DFT results

[ωB97M-V/C-PCM//B3LYP-D4] F⁻-induced scission of the Sc–O bond of Sc(OH)2(H2O)-OSi(OH)3 (a model cluster for Sc silicate) in water, 3 further explicit waters, etchant at 1 mol/L, a path on which the metal first binds the new group (remark: this method missed its lab check; includes the metal's uptake of water; the metal may hold too few waters; forms with a further bridge, which can be much lower, were left out): ΔG of the product complex vs. separated reactants (25 °C) = -67.8 kJ/mol
[r2SCAN on HSE06 geometries] ZnGaInO4 (P2/m, no. 10), Sn at the In position next to an In vacancy defect, Ga and Zn ordered in rows, charge -1, spin 1/2, on the In site with 6 O at a mean 2.19 Å and the In site with 6 O at a mean 2.19 Å, about C1 symmetry, nucleus: In with 6 O at 2.11 to 2.27 Å, 3.98 Å from the atom with the most spin (remark: the isotropic part lacks core polarization): isotropic hyperfine coupling constant a_iso for ¹¹⁵In = -8.38 MHz, axial hyperfine parameter b for indium-115 (with A∥ = a + 2b) = 0.21 MHz
[PBEsol ΔSCF on r2SCAN+rVV10 geometries] bare GaN(10-10) surface, surface Ga atom (bonded to 3 N, and to O of the adsorbate; level with the adsorbate-free surface's top heavy atom; Ga-N 1.85 to 1.98 Å, Ga-adsorbate O 1.89 Å) beside reacted hexafluoroacetylacetone (enol) (split into C5HF6O2 (on Ga and N) and H (on N)), coverage 1.01 per nm² (remark: its lab check passed, but had no case like this; its calibration, in a metal, may not carry over; other products may be lower): EB(Ga 2p3/2) (adsorbate-free surface E_vac = 0, calibrated to one experimental line) = 1121.52 eV
[r2SCAN+rVV10] polar Pca2₁ phase of HfO2 with 6.25 cat.% Y and compensating vacancies on 1.56% of O sites, (111) film at +3% biaxial strain, one quasi-random Hf30Y2O63 cell, uniform polarization reversal with oxygen crossing the cation planes, through Pbcm (remark: this method missed its lab check; real films switch at far lower fields): intrinsic Ec from the steepest slope of the path (forward) = 20.5 MV/cm, intrinsic Ec from the steepest slope of the path (backward) = 19.1 MV/cm
[rev-vdW-DF2] the reaction AlClI* → AlCl* + I* on Al/Cu-terminated θ-CuAl2(101) (remark: this method puts whole depositions too far uphill): ΔEr (each adsorbed species calculated separately) = -0.21 eV
[r²SCAN] amorphous In-Ga-Zn oxide (In:Ga:Zn = 4:1:1), O atom (bonded to 4 In; to 3 In without the defect; 3.08 Å from the defect) at an O vacancy holding one H (charge +1; as H on metal; the missing O was bonded to 3 In; nearest metals In at 2.1 Å, In at 2.2 Å, In at 2.9 Å, In at 3.7 Å and In at 3.7 Å) (remark: such values missed their lab check; a learned potential made the glass): ¹⁷O quadrupolar coupling constant C_Q = -2.36 MHz, electric field gradient asymmetry parameter = 0.66
[r2SCAN with a full core hole] amorphous mixed oxide of indium, gallium and zinc in the atomic proportions 2:1:2, O atom (neighbours Ga at 1.88 Å (which has 4 O), In at 2.06 Å (5 O), In at 2.30 Å (6 O); 2.24 Å from the defect) at an O vacancy (charge +2; the missing O was bonded to 2 In and 1 Ga; nearest metals Ga at 2.0 Å, In at 2.2 Å, In at 2.5 Å, Ga at 3.3 Å and Zn at 3.6 Å), 1 eV broadening, energy scale calibrated to ZnO's measured peak (remark: such values missed their lab check; a learned potential made the glass; includes a lasting rearrangement of the glass): O K-edge XANES peak energy (peak 5 of 5) = 547.0 eV
[PBEsol] lanthanum and vanadium co-doped ZrO2, monoclinic P21/c polymorph, 9.38% and 9.38% of cation sites respectively, stress-free, one quasi-random Zr26La3V3O64 cell (remark: not checked against measurements): mean high-frequency relative permittivity = 5.58
[PBEsol] hexagonal La2O3, Br diffusing interstitially, path: the lowest for long-range travel within one plane, charge +1 (remark: not checked against measurements): migration barrier = 2.17 eV, pressure derivative of the migration barrier, dE_m/dP = -5.5 Å³, ∂Em/∂ε_biax in the (001) plane, tensile strain positive = 62 meV/%, (∂Em/∂ε)_min over orientations, uniaxial stress along [100], tension positive = -69 meV/%, highest change in migration barrier per unit tensile strain over all orientations, uniaxial stress along [100] = 92 meV/%
[BEEF-vdW on rev-vdW-DF2 geometries] bare α-Al2O3(1-102), ordered monolayer of the amine C10H6F17N (R-NH2 → RNH2*, R = 1H,1H,2H,2H-perfluorodecyl), 2.74 molecules per nm², 2 per cell (remark: not checked against measurements): reaction energy per molecule relative to the uncoated surface and gas-phase molecules (negative = favorable) = -2.27 eV
[HISS] wurtzite ZnO (P63mc, no. 186), As at the O position, net spin 0 μB at charge +5 and 1 μB at charge +4, in a metastable form at charge +5 (remark: it has rearranged away from the named sites; one charge is never the lowest (negative U); the same atoms are lower as another defect; an unsure charge correction; such values missed their lab check): Franck–Condon relaxation energy in charge state +5 after a vertical transition from charge state +4 = 2.53 eV
[PBEsol] amorphous SiO2 slab bearing 4.1 OH per square nanometer of surface, band of the bend of OH bonded to Si (mixed with the rock of CH3 bonded to C; rock of CH3 bonded to N; the highest in wavenumber of 3 such; 2 modes per cell) at the reacting site before the step (O)2Hf(NEtMe)2* + H2O → (O)2Hf(NEtMe)(OH)* + HNEtMe (earlier: Hf(NEtMe)4 binds at O-H and loses NEtMe as HNEtMe, then the grafted group loses NEtMe as HNEtMe to another O-H), 1.5 nm² cell (remark: such values missed their lab check in r2SCAN+rVV10; one small patch, and a learned potential made the glass): intensity-weighted ⟨ν̃_harm⟩ = 1079 cm-1
[r²SCAN] O monovacancy near the interface of ZnO(11-20) capped with amorphous Al2O3, 3.8 Å into the ZnO from interface 1, total charge 0, reaction: the O vacancy + H2 → 2 H on its cations (remark: one path at one site in one model; only H's modes are counted; not checked against measurements): zero-point energy of the transition state minus that of the reactant state, with hydrogen = -0.149 eV, change in forward barrier height due to zero-point energy, deuterated = -0.106 eV, zero-point correction to the reverse barrier with hydrogen = -0.072 eV, zero-point vibrational energy correction to the reverse activation barrier, deuterium isotope = -0.051 eV, ZPE(final state) − ZPE(initial state), H isotope = -0.077 eV, zero-point vibrational energy (ZPVE) correction to the energy of reaction, deuterium case = -0.054 eV
[HSE06] Ga DB (As_2O back-bonded) near Al2O3/In0.5Ga0.5As(001) with cation termination, 0.5 Å into the In0.5Ga0.5As from interface 1, the upper cation-terminated (001) face of In0.5Ga0.5As against Al2O3, total charge 0, reaction: among the atoms of Ga• + HCl, a step that breaks As-In, In-O, O-Al and Cl-H and forms In-O, In-Cl, Ga-H and Al-O (remark: one path at one site in one model; a more direct path may be much lower; not checked against measurements): ETS − E(DB⁰) − E(HCl, gas) = 0.47 eV
[HSE06 on r2SCAN geometries] amorphous mixed oxide of indium, gallium and zinc in the atomic proportions 3:2:1, O atom (neighbours Ga at 1.82 Å (which has 4 O), In at 2.13 Å (6 O), In at 2.19 Å (6 O); 3.36 Å from the defect) at an O vacancy (charge +2; the missing O was bonded to 1 In and 2 Ga; nearest metals In at 2.3 Å, Ga at 2.3 Å, Ga at 2.4 Å, In at 2.9 Å and In at 3.4 Å) (remark: such values missed their lab check; a learned potential made the glass; includes a lasting rearrangement of the glass; the sign means little, as η is near 1): ¹⁷O quadrupolar coupling constant C_Q = 5.52 MHz, electric field gradient asymmetry parameter = 0.98
[optB88-vdW//rev-vdW-DF2] reaction Rh(EtCp)(chd)* → Rh(cyclo[C(CHCH3)CHCHCHCH])(chd)* + H* on Rh(211) precovered with 1.1 (EtCp) per nm², 1.78 nm² cell, chd: 1,3-cyclohexadiene (remark: the same calculation in rev-vdW-DF2 missed its lab check on clean surfaces' barriers; an adsorbate's ring lies on the surface, and has nearly left its metal; DFT didn't follow the whole path): energy barrier for the surface reaction from the adsorbed initial state = 0.68 eV